According to PBEsol on r2SCAN geometries, an Be atom inserted into amorphous Ru37Ta37N26 (relaxed from the largest voids, mean over sites) (remark: not checked against measurements; a learned potential made the glass) has a solution energy (against bulk Be) of -0.37 eV.
At the PBEsol on r2SCAN geometries level, a Fe substitutional on P (Fe_P) in molybdenum phosphide [P-6m2] (remark: not checked against measurements) shows a solution energy (against bulk Fe and bulk P) of 3.37 eV.
According to HSE06 on r2SCAN geometries, an Al atom inserted into amorphous As2Se3 (charge +3, Fermi level at mid-gap, mean over cells' lowest sites) (remark: not checked against measurements; a learned potential made the glass; the guest binds to a flaw of the glass in some cells) has a solution energy (against a free Al atom) of -3.59 eV.
At the PBEsol on r2SCAN geometries level, a Fe substitutional on N (Fe_N) in niobium mononitride [P-6m2] (rich limits set by the pure elements or spontaneous vacancies, ignoring other compounds) (remark: not checked against measurements) shows a solution energy (Nb-rich, Fe from bulk Fe) of 5.66 eV and a solution energy (N-rich, Fe from bulk Fe) of 8.32 eV.